First-principles data

a-B7N3 (2.633 g/cm3)
functional: r²SCAN+rVV10
remark: a learned potential made the glass
mean number of nearest neighbours: 4.31
average distance between bonded atoms: 1.655 Å
per-atom formation energy: -0.381 eV/atom
P: -0.73 GPa